Simulation summary

| Compound | Symmetry | System | Functional | Remark | Result |
|---|---|---|---|---|---|
| gaseous GaH(OH)2 | - | name: hydridodihydroxogallium | binary-encounter-Bethe (BEB) theory on Hartree-Fock orbitals with an ωB97M-V threshold | this method missed its lab check | peak value of the total electron ionisation cross-section Q_ion 6.62 Å² |
| a-In-Zn-O (cation ratio In:Zn = 1:3) | - | In atom (with a share of the trapped electrons; neighbours O at 2.16, 2.23, 2.25, 2.37 and 2.56 Å; nearest metal Zn at 2.91 Å; 3.02 Å from the defect) at interstitial H (charge -1; as a hydroxyl; nearest metals In at 2.4 Å, In at 2.5 Å, Zn at 2.6 Å, Zn at 2.8 Å and In at 3.0 Å) | HSE06 ΔSCF on r²SCAN geometries | not checked against measurements; a learned potential made the glass; it may ionize in a larger cell; metals trap two of the electrons, and in HSE06 such forms are almost never as stable as charge +1; without the cell's charged background, about 0.2 eV higher per unit of positive charge | ΔBE(In 3d) relative to the In mean in the defect-free film -0.62 eV |
| α-cristobalite SiO2(101) with 4.9 single silanols per nm² | - | band of the rock of CH3 bonded to C (mixed with the O-C stretch of CH2 bonded to C and O; C-C stretch of CH3 bonded to C; the 2nd highest in wavenumber of 3 such; one mode per cell) at the reacting site after the step O-H* + Hf(OEt)4 → O-Hf(OEt)3* + EtOH, 1.6 nm² cell | r²SCAN+rVV10 | such values missed their lab check in r2SCAN+rVV10; the product may have lower forms | harm. freq. 1115 cm⁻¹ |
| Pca21-phase ZrO₂ with strontium on 3.12% of its cation sites, 1.56% of its O sites vacant to compensate and a further 1.56% vacant without compensation | - | cell and ions relaxed to zero stress, single Zr₃₁SrO₆₂ SQS cell, single-domain state, 1 along the long axis, 3 along P measured from the fluorite phase | PBEsol | not checked against measurements | stiffness tensor element c44 76 GPa; stiffness tensor element c55 76 GPa; stiffness tensor element c66 104 GPa |
| HF-induced splitting of AlCl₂(H₂O)-NH₂ (AlN model cluster) at its Al–N bond under aqueous conditions | - | 3 extra explicit H2O, [etchant] = 1 M, incoming ligand coordinates to the metal first | ωB97M-V/C-PCM//B3LYP-D4 | this method missed its lab check; includes the metal's uptake of water; the metal may hold too few waters | Gibbs free energy of the reactant complex relative to the separated reactants at 25 °C -25.9 kJ/mol; relative Gibbs energy of TS1 (Al-F formation, 25 °C, separated reactants taken as zero) 34.2 kJ/mol; ΔG(separated reactants → intermediate) at 25 °C, with the bond still intact and a new ligand other than water on the metal -59.5 kJ/mol; Gibbs free energy of TS2 (Al–N bond cleavage with H transfer) relative to the separated reactants at 25 °C 1.9 kJ/mol; ΔG_PC relative to isolated reactants (T = 25 °C) -48.7 kJ/mol |
| 6-layer WS₂ film, AbA–CaC–BcB–CaC–AbA–BcB stacked from the bottom | - | atomic planes listed from the bottom, A/B/C for anions and a/b/c for cations | LDA | not checked against measurements | lattice constant (fixed at the monolayer value) 3.131 Å; out-of-plane potential difference (top minus bottom, in vacuum) -78.6 mV; out-of-plane polarization P_2D (positive upward) -0.696 pC/m |
| bare Ge(001)-2×1 surface | - | reaction PH2C(CH3)3(g) → PHC(CH3)3* + H* (dissociative adsorption) at neighbouring atoms of two dimers in one row (bare Ge and bare Ge), 2.56 nm² surface cell | r²SCAN+rVV10 | - | zero-point correction to E_a from the adsorbed state -0.13 eV; ΔZPE of the transition state relative to the separated reactants -0.09 eV; zero-point vibrational contribution to ΔE_ads in the pre-reaction state 0.04 eV; zero-point correction to ΔE_rxn, from the separated reactants to the product -0.02 eV |
| H-passivated 4H-SiC(0001), one H per surface Si, after H→Br exchange of 3.1 atoms per nm² | - | reaction H(surface) + HBr(g) → Br(surface) + H2(g), 0.98 nm² surface cell | rev-vdW-DF2//r²SCAN+rVV10 | r2SCAN+rVV10 missed its lab check on metals; on the hexagonally stacked one of this polytype's two terraces | mean ΔE_rxn from zero up to this coverage -0.91 eV; coverage-averaged reaction energy, 1.0 nm⁻² → this coverage -0.91 eV |
| hafnia | Pca2₁ | complex of substitutional Zr on the Hf site and substitutional Sc on the Hf site, charge 0, spin 1/2, about C1 symmetry, nucleus: Sc with 7 O at 2.11 to 2.30 Å, part of the defect, 2.16 Å from the atom with the most spin | DD-PBE0 on HSE06 geometries | the electron may be partly the host's own | net spin within the atom's Voronoi cell -0.010 electrons |
| Ni3Al | Pm-3m | antisite disorder, long-range order parameter 0.00, where 1 is ordered and 0 random, begun with parallel moments | PBEsol | - | shortest Al–Al distance 2.50 Å; shortest Al–Ni distance 2.32 Å; shortest Ni–Ni distance 2.39 Å |
| Li/Ta co-doped rocksalt GaN with 4.17% Li and 4.17% Ta on the cation sites | - | relaxed lattice parameters and positions (zero stress), one Ga₄₄Li₂Ta₂N₄₈ SQS, no configurational averaging | HSE06 on r²SCAN+rVV10 geometries | not checked against measurements | E_VBM − E_VBM(wurtzite), aligned at the anions -0.07 eV; E_CBM − E_CBM(wurtzite), aligned at the anions -1.02 eV |
| MoO₂(acetylacetonate)2 adsorbed on Mo(321) with an Al precoverage of 5.4 nm⁻² | - | 1.67 nm² cell, acac: acetylacetonate | r²SCAN+rVV10//rev-vdW-DF2 | the same calculation in rev-vdW-DF2 missed its lab check on clean surfaces | surface binding energy of the adsorbate, E_b (negative if bound) -6.81 eV |
| bare Ni(111) | - | ordered monolayer of the carboxylic acid C11H5F17O2 (R-COOH → RCOO* + ½ H2, R = 1H,1H,2H,2H-perfluorodecyl), 2.75 molecules per nm², 1 per cell | optB88-vdW on rev-vdW-DF2 geometries | not checked against measurements | monolayer formation energy per molecule from the uncoated substrate and the vapor (negative values favorable) -1.91 eV |
| a-Ga-Zn-O (cation ratio Ga:Zn = 1:5) | - | O atom (bonded to 1 Ga and 2 Zn at 1.81 to 1.99 Å), melt-quench model no. 6, without defects | HSE06 on r²SCAN geometries | such values missed their lab check; a learned potential made the glass | ¹⁷O C_Q 5.46 MHz |
| zinc-blende GaP | F-43m | Ge on P's site, charge 0, spin 1/2, about C1 symmetry, nucleus: P with 4 Ga at 2.35 to 2.37 Å, 3.91 Å from the atom with the most spin | PBEsol on HSE06 geometries | sensitive to the k-mesh; the isotropic part lacks core polarization; in a test radical the isotropic part was over 25% off the all-electron value | isotropic component of the phosphorus-31 hyperfine tensor 17.3 MHz; ³¹P anisotropic hyperfine coupling constant b (A∥ = a + 2b) 16.4 MHz |
| the gas-phase protolysis SiH(CH3)2(N(CH3)2) + H2 → SiH2(CH3)(N(CH3)2) + CH4 | - | - | ωB97X-D3(BJ) | - | r(Si–C) of the reacting bond in the first reactant 1.87 Å; Si–C Mayer bond order in the first reactant (reacting bond) 1.12; atomic charge of Si in the first reactant from Hirshfeld population analysis 0.39 e; H–H distance of the second reactant's reacting bond 0.76 Å; H-H Mayer bond order (reacting bond, second reactant) 1.00 |